Simulation summary

MACE-MPA-0 (machine-learned potential) predicts that the V_Au⁰ defect in Au₄Sc (space group C2/m) (in the scandium-rich limit, using a cell of 30 atoms) has an E_form of 0.2 eV.

LDA predicts that the (112̄0) facet of CrN (space group P6₃/mmc) (film 6.6 angstroms in thickness) has a N(E) within ~0.2 eV of EF of 0.855 states/eV per atom, a spin polarization P close to the Fermi level of -3.78 % and a largest local magnetic moment (spin contribution) of 0.672 μB.

LDA gives Al₅Ni₄Ru (space group C2/m) (remark: doubtful: it includes the strain energy of another functional's geometry) a formation energy per atom of -0.7 eV atom⁻¹.

HLE17 predicts that NbS₂F₂ (space group P1̄) has a theoretical maximum bandgap in the neighbourhood of the Fermi energy of 1.918 eV and a theoretical energy of the lowest unoccupied state relative to the highest occupied state of 1.918 eV.